Q: What does DFT-r2SCAN give for a neutral Se vacancy in RbFeSe2 (space group C2/c) (32-atom cell)?
A: The net spin moment of the cell is 0.000 μB and the largest spin moment on one atom is 3.450 μB.

Q: What does mBJ give for a neutral Ga vacancy in Ga2TaSbO8 (space group Cmmm) (24-atom cell)?
A: The net spin moment of the cell is 3 μB and the largest spin moment on one atom is 0.794 μB.

Q: What does SCAN+rVV10 give for neutral V_Ba (site 1 of 2) in CaSrBa2O4 (space group P2/m, No. 10) (supercell of 32 atoms)?
A: The net spin moment of the cell is 2 μB and the largest spin moment on one atom is 0.392 μB.

Q: What does DFT-r2SCAN give for Ti substituting for Ta in Li2TaNbO6 (space group R3) (1 in 4)?
A: The net spin moment of the cell is 1 μB and the largest spin moment on one atom is 0.206 μB.